DFT results

1. CaMgSb (I4/mmm): PET-OMat-S (machine-learned potential) elastic stiffness c44 24.18 GPa, Poisson's ratio νH in the Hill approximation 0.222, longitudinal sound velocity vl (polycrystalline) 4.582 km/s, S-wave velocity of the polycrystalline material 2.739 km/s, Debye characteristic temperature from elastic data 300.9 K
2. Ti2Cr2C3 (R3m): MACE-MPA-0 (machine-learned potential) elastic stiffness c44 71.08 GPa, Poisson's ratio νH in the Hill approximation 0.300, longitudinal sound velocity vl (polycrystalline) 7.657 km/s, S-wave velocity of the polycrystalline material 4.090 km/s, Debye characteristic temperature from elastic data 631.9 K
3. Ti2Ni2In (P4/mbm): MACE-MPA-0 (machine-learned potential) elastic stiffness c44 51.99 GPa, Poisson's ratio νH in the Hill approximation 0.327, longitudinal sound velocity vl (polycrystalline) 5.028 km/s, S-wave velocity of the polycrystalline material 2.549 km/s, Debye characteristic temperature from elastic data 343.9 K
4. Lu2GeSe (R-3m): PET-OMat-S (machine-learned potential) elastic stiffness c44 56.75 GPa, Poisson's ratio νH in the Hill approximation 0.238, longitudinal sound velocity vl (polycrystalline) 3.746 km/s, S-wave velocity of the polycrystalline material 2.197 km/s, Debye characteristic temperature from elastic data 253.0 K